Q: What does rev-vdW-DF2 give for Al(CH3)3 adsorbed on a (111) rhodium surface already carrying 1.3 acetylacetonate groups per square nanometer (1.57 nm² cell, acac: acetylacetonate) (remark: this method missed its lab check on clean surfaces)?
A: The adsorption energy (negative if bound) is -2.16 eV.